{"compound": "the reaction Ru(cymene)(tmm)* → Ru(tmm)* + cymene* on Ru(0001) precovered with 7.5 O per nm²", "system": "1.59 nm² cell, cymene: p-cymene, tmm: trimethylenemethane", "method": "harmonic transition-state theory on optB88-vdW//rev-vdW-DF2", "remark": "the same calculation in rev-vdW-DF2 missed its lab check on clean surfaces' barriers; the path may rise further; only an estimate, as no saddle converged; may be too fast, as any rise to the separated fragments isn't counted", "log10 of the forward rate coefficient in s⁻¹ at 200 °C": -3.8, "log10 of the forward rate coefficient in s⁻¹ at 300 °C": -0.9, "log10 of the forward rate coefficient in s⁻¹ at 400 °C": 1.0}
{"compound": "β-Si3N4(0001) slab with 6.0 NH2 and 6.0 NH surface sites per nm²", "system": "reaction N-H* + Ge(OMe)4 → N-Ge(OMe)3* + MeOH (first ligand exchange), slab area 1.50 nm² per cell", "method": "r²SCAN+rVV10", "remark": "charges from the smooth valence density", "Bader atomic charge on the reacting N centre at the saddle point [e]": -1.70, "Bader atomic charge on the reacting H centre at the saddle point [e]": 0.56, "Bader atomic charge on the reacting Ge centre at the saddle point [e]": 2.37, "Bader atomic charge on the reacting O centre at the saddle point [e]": -1.21}
{"compound": "In-Ga-O in the amorphous phase (In:Ga at. ratio 2:1)", "system": "In atom (bonded to 5 O; 3.64 Å from the defect) at an O vacancy (charge +2; the missing O was bonded to 2 In and 1 Ga; nearest metals Ga at 2.1 Å, In at 2.3 Å, In at 2.4 Å, In at 3.4 Å and In at 3.6 Å)", "method": "DFT-r2SCAN", "remark": "not checked against measurements; a learned potential made the glass; without the cell's charged background, about 0.2 eV higher per unit of positive charge; with the core hole its sign may differ", "initial-state ΔBE(In 1s) vs. the In mean in the defect-free film [eV]": 0.03, "In 1s binding energy shift without final-state effects, relative to the same atom in the absence of the defect [eV]": -0.01}
{"compound": "(001) facet of monoclinic-phase HfO2, fluorinated to 7.6 bridging F per nm²", "system": "surface Hf atom (bonded to 4 O and 2 F, and to F of the adsorbate; 0.9 Å below the adsorbate-free surface's top heavy atom) beside intact adsorbed SiF4, θ = 0.95 nm⁻²", "method": "HSE06 ΔSCF on r²SCAN+rVV10 geometries", "remark": "its lab check passed, but had no case like this; one of several forms of this termination; the surface is metastable, as it has a lower form; its calibration, in a metal, may not carry over; at best metastable, as a reacted form is lower; less sure for a transition metal in a compound", "binding energy E_b of the hafnium 4f7/2 level with respect to the vacuum level of the surface without adsorbates (calibrated to one measured line) [eV]": 23.01}
{"compound": "aqueous oxidation of the Si-H bond of Si-H at a corner of a ten-atom cage cut from silicon and capped with H, as on a (111) face (a cluster model of silicon) by peracetic acid with HF", "system": "3 extra waters included explicitly, relative to the preassociated etchant at 1 M, single-step oxidation path", "method": "PBE0-D3(BJ)/SMD//B3LYP-D4", "remark": "this method missed its lab check; another saddle is lower in this method", "ΔG‡ at 25 °C (maximum rise in G from the reactants or any prior minimum) [kJ mol⁻¹]": 114.3, "log10(k_Eyring/s⁻¹) per bond at 25 °C with 1 mol/L pre-associated etchant": -7.2}
{"compound": "short-circuited IrO2(100)/Hf0.5Zr0.5O2(001)/IrO2(100) capacitor with a polar Pca2_1 film and O-terminated electrodes", "system": "8 cation planes thick, ordered alloy, rutile IrO2 strained to fit the film, abrupt single-domain model, polarization counted from cubic fluorite, with 1/2 O removed and 1/2 F added for each outermost cation at its top interface, polarized away from the top interface", "method": "r²SCAN+rVV10", "remark": "not checked against measurements", "out-of-plane polarization at the film center normalized to the bulk value [%]": 74}
{"compound": "antiparallel bilayer of H-WTe2 on SnS2 midway between AbC AcA and AbC BaB stacking", "system": "registry given bottom first, anions in caps, strained to a shared lattice constant a", "method": "optB86b-vdW", "remark": "not checked against measurements; rough, as the gap is nearly or fully closed", "electrostatic potential step Δφ across the slab (vacuum above minus below) [mV]": 360.7}
{"compound": "bare CoSi2(111), ending in a Si-Co-Si trilayer", "system": "ordered monolayer of the amine C8H19N (R-NH2 → RNH2*, R = octyl), molecular coverage 3.28 nm⁻², 2 per periodic cell", "method": "optB88-vdW on rev-vdW-DF2 geometries", "remark": "this kind of calculation missed its lab check; such changes were mostly too negative; noisy by about 0.05 eV", "work function change upon coating [eV]": -2.77}
{"compound": "clean (111) surface of iridium", "system": "band of the bend of CH bonded to two C and Ru (the 5th highest in wavenumber of 5 such; 3 modes per cell) at the reacting site after the step Ru(EtCp)2 → C14H17Ru* + H* (Ru(EtCp)2 dissociates at a C-H bond of an ethyl's CH3), supercell cross-section 1.0 nm²", "method": "r²SCAN+rVV10", "remark": "such values missed their lab check in r2SCAN+rVV10; the product may have lower forms", "harmonic vibrational frequency (intensity-weighted average) [cm⁻¹]": 821}
{"compound": "hydroxylated α-Al2O3(1-102), with 4.1 terminal OH and 4.1 bridging OH per nm²", "system": "ordered monolayer of the silanetriol C6H8O3Si (O-H* + R-Si(OH)3 → O-Si(OH)2R* + H2O, R = phenyl), 4.11 molecules per nm², 2 per cell", "method": "BEEF-vdW on rev-vdW-DF2 geometries", "remark": "not checked against measurements; the silanes aren't cross-linked; protons moved, so the layer isn't quite the equation's product", "per-molecule reaction energy ΔE_r (from the uncoated surface and gaseous reactant, ΔE_r < 0 favorable) [eV]": -1.76}
{"compound": "reaction Rh(cod)(Cp)* → Rh(Cp)* + cod* on Rh(211)", "system": "cod: 1,5-cyclooctadiene", "method": "harmonic transition-state theory on optB88-vdW//rev-vdW-DF2", "remark": "the same calculation in rev-vdW-DF2 missed its lab check on barriers; an adsorbate's ring lies on the surface, and has nearly left its metal; DFT didn't follow the whole path", "log10 of the forward rate coefficient in s⁻¹ at 200 °C": 9.5, "log10 of the forward rate coefficient in s⁻¹ at 300 °C": 10.2, "log10 of the forward rate coefficient in s⁻¹ at 400 °C": 10.7, "log10 of the reverse rate constant in s⁻¹ at 300 °C, per site at unit coverages": -4.0}
{"compound": "reaction Ni(CH2CHCH2)2* → Ni(CH2CHCH2)* + CH2CHCH2* on Ni/Si-terminated NiSi(111) precovered with 5.2 I per nm²", "system": "cell cross-section 1.16 nm^2", "method": "rev-vdW-DF2", "remark": "this method missed its lab check on clean surfaces' barriers; the saddle has no imaginary mode on a rigid slab; the surface itself rearranges", "apparent activation energy relative to the gas-phase reactant [eV]": -0.69, "TS energy shift, covered minus clean surface, gas-referenced [eV]": 1.91}
{"compound": "a 6-atom Rh cluster on bare α-MoO3(010)", "system": "lowest form found, unreacted with the surface", "method": "HSE06+D3(BJ)//r²SCAN+rVV10", "remark": "the same calculation in r2SCAN+rVV10 missed its lab check; an atom lies within the surface; includes a change of depth between the clusters", "energy cost of dividing into two surface-bound clusters with 4 and 2 atoms [eV]": 0.22}
{"compound": "interfacial Mn at coincident Mo(110)/TiN(001)", "system": "one solute atom per 0.84 nm², with TiN strained -1.9% and -4.1% to fit a 12:10 surface-cell match at 26.2° rotation", "method": "DFT-r2SCAN", "remark": "this method missed its lab check; an idealized interface, with no sites tried inside the TiN; the fracture surfaces are metastable", "Δ(2γ_int) per solute atom in the Rice-Wang model, solute on the TiN fracture surface (negative = embrittling) [eV]": 2.16, "segregation-induced change in W_sep per unit area (solute staying on the TiN fracture surface) [J m-2]": 0.41}
{"compound": "h-BN", "space_group": "P63/mmc", "system": "C–O complex (C_N–O_N), at the measured lattice, charge +1, spin 1/2, about Cs symmetry, nucleus: B with 1 N at 1.40 Å, 1 C at 1.49 Å and 1 O at 1.49 Å, 1.49 Å from the atom with the most spin", "method": "DFT-HSE06", "remark": "in a test radical the isotropic part was over 25% off the all-electron value", "isotropic hyperfine parameter a for ¹¹B [MHz]": -21.3, "¹¹B anisotropic hyperfine constant b (A∥ = a + 2b) [MHz]": -3.02}
{"compound": "In-Ga-O in the amorphous phase (In:Ga at. ratio 1:1)", "system": "O atom (bonded to 3 In and 1 Ga at 2.08 to 2.25 Å), quenched structure 6, no defects", "method": "r²SCAN with semicore states", "remark": "such values missed their lab check; a learned potential made the glass; the sign means little, as η is near 1", "¹⁷O NMR quadrupolar coupling parameter C_Q [MHz]": -1.57}
{"compound": "amorphous Ga-Zn oxide (Ga:Zn = 1:5)", "system": "Zn atom (bonded to 4 O; 2.81 Å from the defect) at an O vacancy with one H 2.1 Å away (charge -1; as H on metal; the missing O was bonded to 1 Ga and 2 Zn; the metals nearest to the vacant site are Ga at 1.4 Å, Zn at 1.7 Å, Zn at 1.7 Å, Zn at 2.9 Å and Ga at 3.2 Å)", "method": "HSE06 on r²SCAN geometries", "remark": "such values missed their lab check; a learned potential made the glass; metals trap two of the electrons, and in HSE06 such forms are almost never as stable as charge +1", "⁶⁷Zn NMR quadrupolar coupling parameter C_Q [MHz]": 27.2}
{"compound": "ordered Hf0.5Zr0.5O2", "space_group": "Pc", "system": "Sr–Ta complex (Sr_Hf–Ta_Hf), polar orthorhombic phase, Hf and Zr in alternate (001) planes, charge -2, spin 1/2, about C1 symmetry, nucleus: Zr with 7 O at 2.07 to 2.23 Å, 3.44 Å from the atom with the most spin", "method": "DD-PBE0 on HSE06 geometries", "remark": "hardly checked against measurements for such a metal; the isotropic part is numerically unsure by about 3 MHz; the isotropic part lacks core polarization", "isotropic component of the ⁹¹Zr hyperfine tensor [MHz]": -10.7}
{"compound": "Zr(CH3)2 on Al-terminated D0₂₃-ZrAl3(110)", "method": "rev-vdW-DF2", "smallest bond length between Zr of the adsorbate and Al of the surface [Å]": 2.70, "smallest bond length between C of the adsorbate and Al of the surface [Å]": 2.25, "intramolecular Zr–C bond length of the adsorbed species [Å]": 2.33, "longest C-H bond length in the adsorbate [Å]": 1.12}
{"compound": "oxygen vacancy (V_O) in amorphous indium gallium zinc oxide with In:Ga:Zn = 2:1:1", "system": "S2 (171-atom structural model)", "method": "DFT-HSE06", "remark": "a learned potential made the glass; not checked against measurements; corrected for the glass's own relaxation", "long-range E_m from the lowest-energy site in the +2 charge state [eV]": 1.29}
{"compound": "Si dangling bond back-bonded to three Si atoms near the HfO2/Si(001) interface", "system": "0.7 Å into the Si from interface 2, the lower (001) face of Si against HfO2, total charge 0, reaction: Si• + H2O → Si-OH + H", "method": "LC-ωPBE + transition-state theory with a kT/h prefactor", "remark": "one path at one site in one model; the bonds that change differ from those named; the released atom ends up bonded, not free; only one step of a longer route, starting from an intermediate; not checked against measurements", "log10 k_r (s⁻¹, ZPE-corrected, T = 125 °C)": -9.0, "log10 k_r (s⁻¹, ZPE-corrected, T = 400 °C)": 0.2}
{"compound": "Ta2AlC", "space_group": "P63/mmc", "system": "F trapped at a vacancy of C, F next to 3 Ta and 3 Al, including the vacancy's formation, F taken from HF with release of H2, removed C referred to the pure element", "method": "r²SCAN+rVV10 on rescaled r²SCAN geometries", "remark": "not checked against measurements; a site further from the vacancy may bind it more", "solution energy without ZPE correction [eV]": 3.44, "solution energy including r2SCAN zero-point energy [eV]": 3.39}
{"compound": "the aqueous equilibrium [Mg(C3H3O4)(H2O)4]⁺ ⇌ [Mg(C3H2O4)(H2O)4] + H⁺", "system": "ligand, in any protonation state: malonate", "method": "ωB97M-V/SMD//B3LYP-D4 with 12 explicit outer waters", "remark": "this method missed its lab check; the method's mean absolute error on like measurements is 1.6 log units", "acidity constant pK_a at 25 °C": 5.4, "standard Gibbs free energy of reaction at 25 °C [kJ mol⁻¹]": 30.8}
{"compound": "amorphous InGaZnO_x (In/Ga/Zn molar ratio 5/1/6)", "system": "O atom (bonded to 1 In and 3 Zn at 1.96 to 2.13 Å), quenched structure 6, no defects", "method": "LAK on r²SCAN geometries", "remark": "such values missed their lab check; a learned potential made the glass", "¹⁷O NMR quadrupolar coupling parameter C_Q [MHz]": 2.37}